Computed values

r²SCAN predicts that a (10-10)-oriented Hf5ZnSb3 surface (space group P63/mcm) has an electron work function of 4.20 eV.
r²SCAN gives a (11-20)-oriented Ni2ZnSi2 surface (space group P-3m1) (spin-unpolarized) an electron work function of 4.91 eV.
r²SCAN gives the (116) surface of Au7CdAl2 (space group I4/mmm) an electron work function of 4.74 eV.
r²SCAN gives a (310)-oriented TiV5 surface (space group C2/m) an electron work function of 4.66 eV.
r²SCAN+rVV10 predicts that the (100) surface of LaMgNi4 (space group F-43m) (no spin) has an electron work function of 3.85 eV.
r²SCAN gives a (170)-oriented MnFeB3 surface (space group Cmcm) an electron work function of 4.81 eV.
r²SCAN predicts that the (103) surface of TaMo7 (space group Immm) has an electron work function of 3.91 eV.
r²SCAN predicts that a (100)-oriented Ag2Au2In surface (space group C2/m) has an electron work function of 4.17 eV.